First-principles data

At the DFT (PBEsol) level, the (010) face of polar orthorhombic HfO2 in Pca2_1 (5.0 Å slab) shows an electron affinity of 3.66 eV. When HfO2 (phase not stated) is measured, the electron affinity is 2.7 eV. According to DFT (PBEsol), a (110) slab of aluminum arsenide (AlAs) (about 12 Å thick, with antimony in place of the outermost arsenic) has an electron affinity of 4.25 eV.